DFT results

When dichlorobis(cyclopentadienyl)hafnium adsorbed on a full inhibitor layer of aniline (bound by aniline → C6H6N* + ½ H2; 2.7 per nm²), less one molecule per cell, on W (110), bare (slab cell with a surface area of 1.48 nm²) is calculated with rev-vdW-DF2//r2SCAN+rVV10 (remark: not checked against measurements), the molecular adsorption energy, E(surface + molecule) − E(surface) − E(molecule) is -1.23 eV.
When the reaction RuCpEt(CO)2 → Ru(C5H5)(CO)2* + Et* (RuCpEt(CO)2 = dicarbonyl(cyclopentadienyl)(ethyl)ruthenium) at a full inhibitor layer of bis(dimethylamino)dimethylsilane (bound by SiMe2(NMe2)2 → SiC4H12N* + C2H6N*; 1.1 per nm²), less one molecule per cell, on TiN(100) (clean surface) (1.78 nm² slab cell, gas phase at 10 Pa) is calculated with transition-state theory on optB88-vdW//r2SCAN+rVV10 (remark: not checked against measurements; its electronic state is in doubt; the product can fall back, so it assumes a further step that takes 1 s; with estimated vibrations), the base-10 logarithm of the per-site net rate in s⁻¹ at 150 °C, assuming no competing reactions is 3.7, the base-10 logarithm of the per-site net rate in s⁻¹ at 250 °C, assuming no competing reactions is 2.7 and the base-10 logarithm of the per-site net rate in s⁻¹ at 350 °C, assuming no competing reactions is 0.3.
We ran transition-state theory on r2SCAN+rVV10 on HfCl4 adsorbed on a full inhibitor layer of aniline (bound by aniline → C6H6N* + H*; 1.7 per nm²) on RuO₂(110) (clean surface) (slab cell with a surface area of 1.18 nm²) (remark: not checked against measurements; r2SCAN+rVV10's magnetism here may be an artefact; with estimated vibrations) and found that its Arrhenius activation energy for molecular desorption (250 °C) is 2.98 eV, its log10 of the prefactor of molecular desorption in s⁻¹ at 250 °C is 18.3, its decadic logarithm of the molecular desorption rate constant in s⁻¹ at 150 °C is -17.2, its decadic logarithm of the molecular desorption rate constant in s⁻¹ at 250 °C is -10.4 and its decadic logarithm of the molecular desorption rate constant in s⁻¹ at 350 °C is -5.8.
When the reaction [C6H6N]* + Hf(MeCp)2Me2 → Me* + [C6H6N]Hf(MeCp)2Me* (Hf(MeCp)2Me2 = dimethylbis(methylcyclopentadienyl)hafnium) at a full inhibitor layer of aniline (bound by aniline → C6H6N* + ½ H2; 1.9 per nm²), less one molecule per cell, on bare Ru(0001) (1.57 nm² cell, gas at 10 Pa) is calculated with transition-state theory on r2SCAN+rVV10 (remark: not checked against measurements; from a constrained structure, not a true saddle; the product can fall back, so it assumes a further step that takes 1 s; the true top may be higher; with estimated vibrations), the base-10 logarithm of the per-site net rate in s⁻¹ at 150 °C, assuming no competing reactions is -5.7, the base-10 logarithm of the per-site net rate in s⁻¹ at 250 °C, assuming no competing reactions is -4.4 and the base-10 logarithm of the per-site net rate in s⁻¹ at 350 °C, assuming no competing reactions is -3.5.
When the reaction N-H* + RuCp2 → N-Ru(C5H5)* + CpH (RuCp2 = bis(cyclopentadienyl)ruthenium) on α-cristobalite SiO2(101) with 4.9 NH2 per nm² (1.63 nm² cell, gas at 10 Pa) is calculated with transition-state theory on r2SCAN+rVV10 (remark: this method missed its lab check on sticking probabilities; a higher saddle may lie on the way; the slab has a lower form; the surface is metastable, as it has a lower form), the Arrhenius activation energy of the reaction from the adsorbed state at 250 °C is 2.37 eV, the log10 of the frequency factor for reaction of the adsorbed molecule in s⁻¹ at 250 °C is 12.2, the lg(k/s⁻¹) for the reaction starting from the adsorbed state, 250 °C is -10.7, the log10(k_rev/s⁻¹) at 250 °C is 8.0 and the log10 of the reaction probability per surface collision at 250 °C is -21.1.
We ran transition-state theory on HSE06-D3(BJ)//r2SCAN+rVV10 on the reaction O-H* + MoO2Cl2 → O-MoO2Cl* + HCl at a full inhibitor layer of aniline (bound by aniline + OH* → C6H6N* + H2O; 3.6 per nm²) on (0001) surface of wurtzite CoO bearing 5.7 bridging OH groups per square nanometre, representing cobalt native oxide (1.40 nm² slab cell, gas phase at 10 Pa) (remark: not checked against measurements; with estimated vibrations) and found that its Arrhenius activation energy of the reaction from the adsorbed state at 400 °C is 0.76 eV, its lg(k/s⁻¹) for the reaction starting from the adsorbed state, 400 °C is 7.5, its log10(k_rev/s⁻¹) at 400 °C is 9.0, its EA (Arrhenius) for volatile product desorption at 400 °C is 0.41 eV, its log10 k_des (k_des in s⁻¹) for the gaseous product at 400 °C is 12.6 and its log10 of the reaction probability per surface collision at 400 °C is 0.0.
When the reaction O-[C3H9Si]* + Ru(EtCp)2 → O-Ru(EtCp)* + [C3H9Si]EtCp (Ru(EtCp)2 = bis(ethylcyclopentadienyl)ruthenium) at a full inhibitor layer of (dimethylamino)trimethylsilane (bound by SiMe3(NMe2) + H* → SiC3H9* + C2H7N; 2.5 per nm²), less one molecule per cell, on amorphous Si₂N₂O surface model with NH₂, OH and NH groups at respective areal densities of 1.7, 3.4 and 3.4 nm⁻² (1.18 nm² slab cell, gas phase at 10 Pa) is calculated with transition-state theory on rev-vdW-DF2//r2SCAN+rVV10 (remark: not checked against measurements; a higher saddle may lie on the way; from a constrained structure, not a true saddle; its edge-sharing tetrahedra may be unusually reactive; one patch of a glass that a learned potential made; the slab has a lower form; with estimated vibrations), the lg(k/s⁻¹) for the reaction starting from the adsorbed state, 250 °C is -24.9.
We ran transition-state theory on HSE06-D3(BJ)//r2SCAN+rVV10 on the reaction [C4H9S]* + MoO2Cl2 → Cl* + [C4H9S]MoO2Cl at a full inhibitor layer of butanethiol (bound by BuSH + F* → C4H9S* + HF; 4.2 per nm²), less one molecule per cell, on F-terminated amorphous HfO₂ (6.7 F nm⁻²) (1.19 nm² slab cell, gas phase at 10 Pa) (remark: not checked against measurements; from a constrained structure, not a true saddle; one patch of a glass that a learned potential made; other bonds change too; the slab has a lower form; the true top may be higher; with estimated vibrations) and found that its base-10 logarithm of the per-site net rate in s⁻¹ at 250 °C, assuming no competing reactions is 2.0, its base-10 logarithm of the per-site net rate in s⁻¹ at 400 °C, assuming no competing reactions is 1.8 and its base-10 logarithm of the per-site net rate in s⁻¹ at 550 °C, assuming no competing reactions is 1.4.
When the reaction HfCl4 → HfCl3* + Cl* at a full inhibitor layer of aniline (bound by aniline → C6H6N* + ½ H2; 3.9 per nm²), less one molecule per cell, on Mo(110) with a (2×1) array of threefold-coordinated O adatoms at a coverage of 0.5 ML (slab cell with a surface area of 1.82 nm²) is calculated with rev-vdW-DF2//r2SCAN+rVV10 (remark: not checked against measurements), the ΔE, separated reactants → adsorbed products is -0.88 eV.
When the reaction Si2H6 → SiH2(SiH3)* + H* on Ge(100)-p(2×2) (bare surface, buckled dimers) (slab cell with a surface area of 1.28 nm²) is calculated with r2SCAN+rVV10, the length of the new Si-Ge bond in the product is 2.39 Å and the length of the new H-Ge bond in the product is 1.55 Å.
We ran transition-state theory on rev-vdW-DF2//r2SCAN+rVV10 on the reaction Ru(C6H6)(chd) → C12H13Ru* + H* (by C-H scission; Ru(C6H6)(chd) = (benzene)(1,3-cyclohexadiene)ruthenium) at a full inhibitor layer of aniline (bound by aniline → C6H6N* + ½ H2; 5.4 per nm²) on Cu (111), bare (1.48 nm² slab cell, gas phase at 10 Pa) (remark: not checked against measurements; a surface atom is drawn up, over an unknown barrier; from a constrained structure, not a true saddle; with estimated vibrations) and found that its Arrhenius activation energy of the reaction from the adsorbed state at 250 °C is 3.04 eV, its lg(k/s⁻¹) for the reaction starting from the adsorbed state, 250 °C is -15.8 and its log10 of the reaction probability per surface collision at 250 °C is -30.7.
When the reaction O-H* + Ru(EtCp)2 → O-Ru(EtCp)* + EtCpH (Ru(EtCp)2 = bis(ethylcyclopentadienyl)ruthenium) on (0001)-oriented wurtzite ZnO with a hydroxyl-terminated surface carrying 5.6 bridged OH groups/nm² (slab cell with a surface area of 1.08 nm²) is calculated with r2SCAN+rVV10 (remark: not checked against measurements; the polar slab has an unscreened field), the ΔE, separated reactants → adsorbed products is 0.21 eV, the overall energy change of reaction from isolated reactants to isolated products is 1.40 eV and the desorption energy E_des of the gas-phase product is 1.19 eV.
When the reaction O-[C4H12NSi]* + MoCl5 → O-MoCl4* + [C4H12NSi]Cl at a full inhibitor layer of bis(dimethylamino)dimethylsilane (bound by SiMe2(NMe2)2 + H* → SiC4H12N* + C2H7N; 2.0 per nm²) on β-Si3N4(0001) with 6.0 OH and 6.0 NH per nm² (1.50 nm² cell) is calculated with r2SCAN+rVV10 (remark: not checked against measurements; an unconfirmed saddle; the slab has a lower form), the transition-state level, with the zero of energy at the separated reactants is 2.96 eV and the ETS − EIS, with the adsorbed state as initial state (IS) is 3.62 eV.
We ran transition-state theory on rev-vdW-DF2//r2SCAN+rVV10 on the reaction Si-H* + Ru(dmbd)(CO)3 → Si-Ru(CO)3(dmbd·H)* (Ru(dmbd)(CO)3 = tricarbonyl(2,3-dimethylbutadiene)ruthenium) on (110) face of silicon in which every outermost atom carries one hydrogen atom (1.25 nm² slab cell, gas phase at 10 Pa) (remark: this method missed its lab check on sticking probabilities; with estimated vibrations) and found that its lg(k/s⁻¹) for the reaction starting from the adsorbed state, 250 °C is -0.3.